[r2SCAN+rVV10] MgBe2Te3 (Cc): volume = 25.8 Å³ per atom
[HSE06+D3] BaCdOTe (P63mc): volume = 26.9 Å³ per atom
[r2SCAN+rVV10] Hg7Cd24InSe32 (P-43m): volume = 28.7 Å³ per atom
[r2SCAN+rVV10] Tl2BiSbTe4 (P2/m): volume = 34.0 Å³ per atom
[r2SCAN+D4] ordered Ta1.5Nb0.5Se (P4mm): volume = 19.1 Å³ per atom
[HSE] Ga9As8N (P1): volume = 21.3 Å³ per atom
[r²SCAN] K2Zn(NH2)4 (P21/c): volume = 10.8 Å³ per atom
[r2SCAN+rVV10] Zr2MoPd (Fm-3m): volume = 18.1 Å³ per atom
[r²SCAN] BaPd2As2 (I4/mmm): volume = 21.2 Å³ per atom
[r2SCAN+rVV10] AcFeN2 (P3121): volume = 15.7 Å³ per atom
[r²SCAN] ZrTi2S (Cmcm): volume = 16.4 Å³ per atom
[r²SCAN] Ti6Ir7Ga16 (Fm-3m): volume = 15.4 Å³ per atom